Task: estimate the r²SCAN+rVV10 shifted to the HSE06 gap result for YAuSe₂ (Pmn2₁).
Answer: refractive index at long wavelengths 2.87, electronic permittivity 8.23, refractive index at 589 nm 3.33, birefringence at long wavelengths 0.243, birefringence at 589 nm 0.505 and onset of direct absorption at 1 per μm 2.17 eV

Task: estimate the DFT-r2SCAN result for TiNb₂In (P4/mmm) (remark: elastically unstable).
Answer: density 7.89 g/cm³

Task: estimate the r²SCAN+rVV10 result for HgCdSe₂ (P4̄m2).
Answer: hole mass (in the ab plane) 0.70 m_e and hole mass (along c) 0.71 m_e

Task: estimate the DFT-r2SCAN result for Zr2PdIn (P4/mmm).
Answer: electrons per atom (filled shells, Zr 4d) 3.0, band centre from the Fermi level (filled shells, Zr 4d) -1.76 eV, electrons per atom (filled shells, Pd 4d) 9.2, band centre from the Fermi level (filled shells, Pd 4d) -3.59 eV, electrons per atom (filled shells, In 5s) 1.1 and band centre from the Fermi level (filled shells, In 5s) -6.02 eV